Calculated properties

1. MnScO3 [Cc]: r²SCAN largest atomic moment 3.24 μB, magnetisation 0.00 T, lead of parallel spins over the best other order -2 meV per magnetic atom [experiment: MnScO3 (hexagonal, P63cm): ordered moment 4 μB (for Mn, 4.2 K, approximate)]
2. Y2MnTe4 [Fd-3m]: r2SCAN+rVV10 largest atomic moment 4.40 μB, magnetisation 0.00 T, lead of parallel spins over the best other order -4 meV per magnetic atom